Calculated properties

We ran r²SCAN on Eu2ZnSe3 [I4/mmm] (remark: doubtful) and found that its average DOS within approximately ±0.2 eV of the Fermi level is 0.934 states/eV per atom and its spin polarisation in the vicinity of the Fermi level is 88.80 %.

We ran r²SCAN on ordered NiSi0.25Ge0.75 [Pm, #6] ([010] axis strained uniaxially by -2%) and found that its average DOS within approximately ±0.2 eV of the Fermi level is 0.271 states/eV per atom, its E(ε) − E(0) is 2.106 meV per atom and its uniaxial stress (+ tensile, − compressive) is -2.284 GPa.

When hexagonal close-packed Os (under 2.5 GPa pressure) is calculated with LDA, the average DOS within approximately ±0.2 eV of the Fermi level is 0.590 states/eV per atom and the average vF is 8.021 10⁵ m/s.

We ran r²SCAN on Y2PTe2Se [P-3m1, #164] (keeping the Y2PTe2S lattice) and found that its average DOS within approximately ±0.2 eV of the Fermi level is 1.053 states/eV per atom.

When SnSi6C3 [Cm, #8] (under 9 GPa pressure) is calculated with PBEsol, the average DOS within approximately ±0.2 eV of the Fermi level is 0.205 states/eV per atom.

We ran PBE+D3(BJ) on SnPtTe4 [P2/m, #10] ([010] axis strained uniaxially by +1%) and found that its average DOS within approximately ±0.2 eV of the Fermi level is 0.367 states/eV per atom, its E(ε) − E(0) is 0.647 meV per atom and its uniaxial stress (+ tensile, − compressive) is 0.775 GPa.

When a sheet of RuNbTe4 is calculated with PBEsol, the average DOS within approximately ±0.2 eV of the Fermi level is 0.246 states/eV per atom.

When BaAl2SnO6 [P4/mmm, #123] is calculated with r²SCAN (remark: doubtful), the average DOS within approximately ±0.2 eV of the Fermi level is 0.073 states/eV per atom.